formula & theory & remark & result \\
\hline
Ir(211): Ir(CH$_3$C(O)CC(CH$_3$)O)(C$_2$H$_4$)$_2$* -> Ir(C$_2$H$_4$)$_2$* + CH$_3$C(O)CC(CH$_3$)O* & harmonic transition-state theory on rev-vdW-DF2 & this method missed its lab check on barriers & log10 of the forward rate constant in s⁻¹ (200 °C) 10.4; log10 of the forward rate constant in s⁻¹ (300 °C) 10.9; log10 of the forward rate constant in s⁻¹ (400 °C) 11.3; log10 of the backward rate constant in s⁻¹ (300 °C, per site at unit coverages) 1.5 \\
reaction Mo(PhMe)2* + O* → Mo(cyclo[C(CH2)CHCHCHCHCH])(PhMe)* + OH* on Mo(110) & harmonic transition-state theory on RPBE//rev-vdW-DF2 & - & log10 of the forward rate constant in s⁻¹ (200 °C, per site at unit coverages) -1.0; log10 of the forward rate constant in s⁻¹ (300 °C, per site at unit coverages) 1.3; log10 of the forward rate constant in s⁻¹ (400 °C, per site at unit coverages) 3.0; log10 of the backward rate constant in s⁻¹ (300 °C, per site at unit coverages) -6.5 \\
scission of NH$_3$* into NH$_2$* and H* on the (011) face of IrSi terminated by Si (axes b < a < c) & harmonic transition-state theory on RPBE//rev-vdW-DF2 & - & log10 of the forward rate constant in s⁻¹ (200 °C) 5.7; log10 of the forward rate constant in s⁻¹ (300 °C) 6.9; log10 of the forward rate constant in s⁻¹ (400 °C) 7.7; log10 of the backward rate constant in s⁻¹ (300 °C, per site at unit coverages) 5.6; log10 of the reaction probability per collision from the gas (300 °C) -2.2 \\
CH$_3$NC(ads) → CH$_2$NC(ads) + H(ads) on IrAl(110) with mixed Al/Ir termination & harmonic transition-state theory on RPBE//rev-vdW-DF2 & - & log10 of the forward rate constant in s⁻¹ (200 °C) -2.4; log10 of the forward rate constant in s⁻¹ (300 °C) 0.0; log10 of the forward rate constant in s⁻¹ (400 °C) 1.7; log10 of the backward rate constant in s⁻¹ (300 °C, per site at unit coverages) 7.1 \\
CH$_3$C(O)$_2$CHC(CH$_3$)O* → CH$_3$C(O)$_2$CHC(CH$_2$)O* + H* on Rh(211) & harmonic transition-state theory on r2SCAN+rVV10//rev-vdW-DF2 & the same calculation in rev-vdW-DF2 missed its lab check on barriers; the slab's lower magnetic state isn't used & log10 of the forward rate constant in s⁻¹ (200 °C) 10.7; log10 of the forward rate constant in s⁻¹ (300 °C) 11.0; log10 of the forward rate constant in s⁻¹ (400 °C) 11.2; log10 of the backward rate constant in s⁻¹ (300 °C, per site at unit coverages) 5.6 \\
BHCl$_2$* → BCl$_2$* + H* on Ni(111) & harmonic transition-state theory on RPBE//rev-vdW-DF2 & - & log10 of the forward rate constant in s⁻¹ (200 °C) 12.3; log10 of the forward rate constant in s⁻¹ (300 °C) 12.6; log10 of the forward rate constant in s⁻¹ (400 °C) 12.8; log10 of the backward rate constant in s⁻¹ (300 °C, per site at unit coverages) 10.2; log10 of the reaction probability per collision from the gas (300 °C) -0.8 \\
reaction TaCp(CO)* → Ta(Cp)* + CO* on Al-terminated Al3Ta(110) & harmonic transition-state theory on optB88-vdW//rev-vdW-DF2 & the same calculation in rev-vdW-DF2 missed its lab check on barriers; a much lower path may exist; an earlier saddle may be higher & log10 of the forward rate constant in s⁻¹ (200 °C) -4.4; log10 of the forward rate constant in s⁻¹ (300 °C) -1.3; log10 of the forward rate constant in s⁻¹ (400 °C) 0.9; log10 of the backward rate constant in s⁻¹ (300 °C, per site at unit coverages) 7.7 \\
the reaction cyclo[CH(SiCl)CHCHCHCH]* → (Cp)* + SiCl* on Co/Si-terminated CoSi(100) & harmonic transition-state theory on r2SCAN+rVV10//rev-vdW-DF2 & the same calculation in rev-vdW-DF2 missed its lab check on barriers; the slab's lower magnetic state isn't used & log10 of the forward rate constant in s⁻¹ (200 °C) 5.0; log10 of the forward rate constant in s⁻¹ (300 °C) 6.4; log10 of the forward rate constant in s⁻¹ (400 °C) 7.5; log10 of the backward rate constant in s⁻¹ (300 °C, per site at unit coverages) 8.7 \\
MoCl(a) → Mo(a) + Cl(a) step on a hexagonal MoSi$_2$(10-11) slab terminated by Si & harmonic transition-state theory on r2SCAN+rVV10//rev-vdW-DF2 & the same calculation in rev-vdW-DF2 missed its lab check on barriers & log10 of the forward rate constant in s⁻¹ (200 °C) -1.9; log10 of the forward rate constant in s⁻¹ (300 °C) 0.6; log10 of the forward rate constant in s⁻¹ (400 °C) 2.3; log10 of the backward rate constant in s⁻¹ (300 °C, per site at unit coverages) 9.1 \\
fragmentation of adsorbed Si$_3$H$_8$ into SiH$_3$SiH$_2$ and SiH$_3$ adspecies on Si-terminated TiSi$_2$(111), Strukturbericht C54 & harmonic transition-state theory on r2SCAN+rVV10//rev-vdW-DF2 & the same calculation in rev-vdW-DF2 missed its lab check on barriers; an earlier saddle may be higher; it probably has a faster way to split & log10 of the forward rate constant in s⁻¹ (200 °C) 8.7; log10 of the forward rate constant in s⁻¹ (300 °C) 9.4; log10 of the forward rate constant in s⁻¹ (400 °C) 9.9; log10 of the backward rate constant in s⁻¹ (300 °C, per site at unit coverages) 6.6; log10 of the reaction probability per collision from the gas (300 °C) -1.6 \\
Al-terminated γ-TiAl(110) surface reaction Ti(CH$_3$)Cl$_3$* + Al(N(CH$_3$)$_2$)2* → Ti(CH$_3$)Cl$_2$* + Al(N(CH$_3$)$_2$)2Cl* & harmonic transition-state theory on optB88-vdW//rev-vdW-DF2 & the same calculation in rev-vdW-DF2 missed its lab check on barriers; close to its periodic image, so may depend on the cell's size; a lower minimum lies just before the saddle & log10 of the forward rate constant in s⁻¹ (200 °C, per site at unit coverages) 7.6; log10 of the forward rate constant in s⁻¹ (300 °C, per site at unit coverages) 8.5; log10 of the forward rate constant in s⁻¹ (400 °C, per site at unit coverages) 9.2 \\
HCOO* → CO$_2$* + H* on Ru(0001) & harmonic transition-state theory on optB88-vdW//rev-vdW-DF2 & the same calculation in rev-vdW-DF2 missed its lab check on barriers & log10 of the forward rate constant in s⁻¹ (200 °C) 5.4; log10 of the forward rate constant in s⁻¹ (300 °C) 6.7; log10 of the forward rate constant in s⁻¹ (400 °C) 7.6; log10 of the backward rate constant in s⁻¹ (300 °C, per site at unit coverages) 8.3 \\
reaction Ta(NH2)Cp(CO)* → Ta(NH2)(Cp)* + CO* on N-terminated ε-TaN(10-11) & harmonic transition-state theory on optB88-vdW//rev-vdW-DF2 & the same calculation in rev-vdW-DF2 missed its lab check on barriers & log10 of the forward rate constant in s⁻¹ (200 °C) -3.5; log10 of the forward rate constant in s⁻¹ (300 °C) -0.5; log10 of the forward rate constant in s⁻¹ (400 °C) 1.5; log10 of the backward rate constant in s⁻¹ (300 °C, per site at unit coverages) 5.9 \\
Langmuir–Hinshelwood step Al(CH3CH(CH2)CH3)2* + RuCl4* → Al(CH3CH(CH2)CH3)2Cl* + RuCl3* on the Al-terminated RuAl(100) slab & harmonic transition-state theory on r2SCAN+rVV10//rev-vdW-DF2 & the same calculation in rev-vdW-DF2 missed its lab check on barriers; the barrier may be too low, as DFT didn't follow the whole path & log10 of the forward rate constant in s⁻¹ (200 °C, per site at unit coverages) 8.9; log10 of the forward rate constant in s⁻¹ (300 °C, per site at unit coverages) 9.5; log10 of the forward rate constant in s⁻¹ (400 °C, per site at unit coverages) 9.9 \\
the reaction AlCpI* → Al(Cp)* + I* on Al-terminated Al3Ti(110) & harmonic transition-state theory on optB88-vdW//rev-vdW-DF2 & the same calculation in rev-vdW-DF2 missed its lab check on barriers; only an estimate, as no saddle converged & log10 of the forward rate constant in s⁻¹ (200 °C) 8.9; log10 of the forward rate constant in s⁻¹ (300 °C) 9.4; log10 of the forward rate constant in s⁻¹ (400 °C) 9.8; log10 of the backward rate constant in s⁻¹ (300 °C, per site at unit coverages) 10.1 \\
the reaction CH3O* → HCHO* + H* on N/Ti-terminated TiN(100) & harmonic transition-state theory on rev-vdW-DF2 & this method missed its lab check on barriers & log10 of the forward rate constant in s⁻¹ (200 °C) -5.4; log10 of the forward rate constant in s⁻¹ (300 °C) -2.5; log10 of the forward rate constant in s⁻¹ (400 °C) -0.5; log10 of the backward rate constant in s⁻¹ (300 °C, per site at unit coverages) 8.9 \\